Simulation summary

We ran r2SCAN+rVV10+SOC on SnPo (space group #216) and found that its heat of formation is 0.23 eV/atom. We ran GGA-PBEsol on YGaO3 (space group #167) and found that its average electron effective mass is 0.52 m_0.